Computed values

1. monolayer MoSSe stacked on monolayer WTeSe: HSE06 with r²SCAN's spin-orbit shift calculated lower sheet's gap 1.49 eV, calculated upper sheet's gap 1.94 eV
2. tetragonal Ba₂SnO₄ (001) on a tetragonal Bi₂OS₂ (001) substrate, coincidence cell 2: r²SCAN+rVV10 work of separation 0.381 J/m², shortest distance across 3.43 Å, interface dipole -0.644 eV
3. Al0.9375Ga0.0625N/GaN on GaN(0001): HSE06 + spin-orbit coupling electron barrier from the first layer into the second -1.21 eV, calculated first layer's gap 4.93 eV, calculated second layer's gap 3.22 eV
4. Be on AlGaAs2(001): r²SCAN with HSE06 band edges (remark: this method failed a lab check: a barrier's change between two contacts on one III–V crystal; this method failed a lab check: a barrier's change between two nitrides or other such compounds on Si or Ge) electron barrier 0.798 eV, hole barrier 0.941 eV
5. cubic KBr (100) on a cubic Si (100) substrate, coincidence cell 4: r²SCAN+rVV10 work of separation 0.291 J/m², shortest distance across 2.44 Å, interface dipole -2.05 eV
6. PbZrₓTi₁₋ₓO₃ (x = 0.75)/BaZrO₃ interface, (001) orientation, at the in-plane lattice constant of BaZrO₃: a dielectric-dependent hybrid + spin-orbit coupling (remark: this method failed a lab check: barrier for electrons) electron barrier from the first layer into the second 1.08 eV
7. anti-K2NiF4-type Ca₄P₂O (001) on a tetragonal Sr₄P₂O (001) substrate: r²SCAN+rVV10 work of separation 0.676 J/m², shortest distance across 2.92 Å, interface dipole 0.266 eV
8. B2 YbIn (110) on a cubic CoSi₂ (110) substrate, coincidence cell 2: r²SCAN+rVV10 work of separation 2.53 J/m², shortest distance across 2.66 Å, contact potential -1.34 eV